Simulation summary

| compound | space group | case | theory | remark | diffusion barrier in the (010) plane without zero-point correction [eV] | migration energy Em within the (010) plane including zero-point energy [eV] |
|---|---|---|---|---|---|---|
| zirconium disilicide | Cmcm | interstitial Cl (Cl_i) diffusion, in its equilibrium configuration Cl kicks out a host Si atom and occupies its site | r²SCAN | not checked against measurements; reaching this path from the most stable site may cost more | 1.23 | 1.22 |